Calculated properties

r²SCAN + SOC predicts that electrons in the conduction band of tetragonal Bi2Ca2SeSr2 in I4/mmm (remark: The undoped crystal's own electrons and holes change the coefficient by 10 μV/K or more up to 10¹⁸ per cm³ at 900 K, and the second set's often at heavier doping and lower temperature too. Those values hang on the gap, and on giving electrons and holes the same relaxation time. r2SCAN usually makes a gap too narrow. HSE06 gives these bands a gap of 0.48 eV) has a (S²σ/τ)_max at T = 900 K of 34 ×10¹⁰ W/(m K² s).

DFT-r2SCAN gives orthorhombic Au2La2Si4YZn2 in Immm an electric field gradient (EFG) Vzz at gold nuclei of -11.9 ×10²¹ V/m², an Au-site field-gradient asymmetry parameter of 0.32, a size of the Au NMR quadrupolar coupling CQ of 157 MHz and a highest zero-field quadrupole resonance frequency of the Au nuclei of 79.7 MHz.

r²SCAN shifted to the HSE06 gap gives monoclinic BaN6Np2Sr3 in C2/m an optical absorption edge at 10 μm⁻¹ (direct transitions only) of 2.34 eV.

r²SCAN+rVV10 with HSE06 band edges gives the cubic PbS(110)/tetragonal CuAlTe2(110) interface (remark: this method missed its lab check) a barrier height for electrons going from CuAlTe2 to PbS of -1.90 eV.

a learned potential gives Si7Sb12Se70.5S10.5 glass (remark: the network and its density may be an artifact of the potential) a ⟨r⟩ of 2.269.

r²SCAN+rVV10 predicts that rhombohedral Cl3K6O in R-3c has a magnetization M of 0.00 μ_B/atom.

DFT-r2SCAN predicts that MgUB2O7 in Pbcm (at 600 K) has a median heat-carrier MFP of 7.9 nm and a median velocity of the phonons responsible for heat conduction of 2.3 km/s.

r²SCAN+rVV10 gives orthorhombic EuRbS4Si in P212121 a 22 component of the elastic stiffness tensor in Voigt notation of 56.1 GPa.

DFT-HSE06 gives the point defect Sn_Ag in tetragonal Ag2BeSe4Sn in I-4 (site 2a at 0 0 0) a charge-state transition level (2+/1+) referenced to the VBM of 0.04 eV, a charge-state transition level (2+/1+) under the CBM of 1.39 eV, a charge-state transition level (1+/0) referenced to the VBM of 1.42 eV and a charge-state transition level (1+/0) under the CBM of 0.02 eV.

r²SCAN + SOC gives hexagonal CuLaSi in P63/mmc (remark: The undoped crystal's own electrons and holes change the coefficient by 10 μV/K or more up to 10²¹ per cm³ at 300 K, up to 10²¹ at 600 K and up to 10²¹ at 900 K, and the second set's often at heavier doping and lower temperature too. Those values, of which some even have their sign reversed, hang on the overlap, and on giving electrons and holes the same relaxation time. r2SCAN can close a real gap. HSE06 gives these bands no gap) a Seebeck tensor component Saa at 300 K without doping of -8 μV/K, a Seebeck tensor component Saa at 600 K without doping of -12 μV/K, a Seebeck tensor component Saa at 900 K without doping of -12 μV/K and an intrinsic Seebeck coefficient along the c axis at 600 K of -35 μV/K.

DFT-r2SCAN gives hexagonal CoIrTa in P63/mmc an electric field gradient (EFG) Vzz at iridium nuclei of -13.2 ×10²¹ V/m², an Ir-site field-gradient asymmetry parameter of 0.00, a size of the Ir NMR quadrupolar coupling CQ of 260 MHz and a highest zero-field quadrupole resonance frequency of the Ir nuclei of 130 MHz.

DFT-r2SCAN predicts that rhombohedral AlPt6Zn8 in R-3 has an electric field gradient (EFG) Vzz at platinum nuclei of 4.42 ×10²¹ V/m² and a Pt-site field-gradient asymmetry parameter of 0.43.

DFT-r2SCAN gives rhombohedral PtSc2Zn16 in R3m an electric field gradient (EFG) Vzz at platinum nuclei of -4.18 ×10²¹ V/m² and a Pt-site field-gradient asymmetry parameter of 0.00.

DFT-r2SCAN predicts that tetragonal GaPd2Pt in P4/mmm has an electric field gradient (EFG) Vzz at platinum nuclei of -12.7 ×10²¹ V/m² and a Pt-site field-gradient asymmetry parameter of 0.00.

DFT-r2SCAN predicts that Rb2RuF8 in C2/m has an onset of opposite-spin states below the top of the valence band of 0.17 eV and a spin splitting between the conduction band edges of 0.00 eV.

DFT-r2SCAN gives the 193Ir Mössbauer spectrum of tetragonal IrO6RhTa in P42nm an iridium quadrupole splitting Δ of 2.89 mm/s, an electric field gradient (EFG) Vzz at iridium nuclei of 16.3 ×10²¹ V/m² and an Ir-site field-gradient asymmetry parameter of 0.99.

DFT-HSE06 predicts that the point defect N_Sn in orthorhombic CaSnSr in Pnma has a charge-state transition level (1+/0) referenced to the VBM of 0.40 eV and a charge-state transition level (1+/0) under the CBM of 0.27 eV.

r²SCAN+U gives orthorhombic Ag2CoF7Ni in Imma an onset of opposite-spin states below the top of the valence band of 0.12 eV and a spin splitting between the conduction band edges of 1.84 eV.

DFT-PBEsol gives rock-salt samarium(II) sulfide in Fm-3m (4f electrons in the valence) a magnetization M of 2.93 μ_B/atom.

r²SCAN with HSE06 band edges gives the point defect F_O in monoclinic lithium metahafnate in C2/c (site 8f at 0.23 0.42 0.51, in the growth that favours it most) (remark: further charges may be stable) a defect formation enthalpy with the Fermi energy at midgap of -0.81 eV.

DFT-r2SCAN gives orthorhombic Al10Fe2Th in Cmcm (remark: The state that began with all its spins parallel has lost its moments, and lies 9.6 meV per spin above this order in r2SCAN, which is far less than parallel spins do in the model. So its spins don't follow the model, and none of these values can be relied on) a Curie–Weiss temperature of -335 K.

r²SCAN+rVV10 with HSE06 band edges predicts that the cubic Si(111)/cubic K2PdCl6(111) interface (remark: this method missed its lab check) has a barrier height for electrons going from K2PdCl6 to Si of -0.18 eV.

HSE06 + SOC gives hole-type charge carriers in tetragonal CuIn2PSe2 in I-4m2 a (S²σ/τ)_max at T = 300 K subject to abs(S) ≥ 100 μV/K of 8.1 ×10¹⁰ W/(m K² s).

DFT-r2SCAN gives tetragonal B2CuIr5Mg2 in P4/mbm a lowest of the three principal unscreened plasma energies of 2.86 eV and an energy of the lowest plasmon mode of 17.77 eV.

DFT-r2SCAN gives BaSrCa2Pd in P4/mmm an energy of the lowest plasmon mode of 4.59 eV and an optical transparency window width ΔE above the plasmon of 0.00 eV.

r²SCAN + SOC gives TiFeP in Pnma a magneto-crystalline anisotropy energy density K_MCA of 0.081 MJ/m³ and a MAE of 0.019 meV per magnetic atom.

DFT-r2SCAN gives monoclinic GeIrSr4 in C2/c a resistivity–mean free path product along the worst axis of 181 ×10⁻¹⁶ Ω m².

BEEF-vdW predicts that alpha-lithium iridate has a volume of 9.3 Å3/atom.

r²SCAN + SOC gives Zr2Fe in I4/mcm a Zr orbital magnetic moment (spin quantization axis along c) of -0.007 Bohr magnetons, a Fe orbital magnetic moment (spin quantization axis along c) of 0.042 Bohr magnetons and an orbital magnetic moment of iron with spins along the a axis of 0.042 Bohr magnetons.

r²SCAN+rVV10 gives trigonal GeO2(10-10) on top of orthorhombic LaInO3(110) an ideal work of separation of 1.91 J m⁻² and a potential step due to the interface dipole of 1.67 eV.

r²SCAN with HSE06 band edges predicts that the point defect Nb_Hf in triclinic hafnium titanate in P-1 has a classical activation energy for non-radiative capture of a hole by the defect with charge 0 of 4.33 eV.

DFT-r2SCAN predicts that orthorhombic Ca5In2N4 in Cmce has an E_form of -0.83 eV per atom.